Computed values

DFT-r2SCAN run on a-InGaZnO4, Zn atom (bonded to 5 O; 3.72 Å from the defect) at an O vacancy holding one H (charge -1; as H on metal; the missing O was bonded to 2 In and 1 Zn; nearest metals In at 2.0 Å, In at 2.1 Å, Zn at 2.4 Å, Ga at 2.8 Å and Ga at 2.9 Å) (remark: not checked against measurements; a learned potential made the glass; metals trap two of the electrons, and in HSE06 such forms are almost never as stable as charge +1; without the cell's charged background, about 0.2 eV higher per unit of positive charge; with the core hole its sign may differ) finished: initial-state ΔBE(Zn 1s) vs. the Zn mean in the defect-free film = 0.32 eV, defect-induced initial-state shift in the Zn 1s binding energy of the same atom = 0.28 eV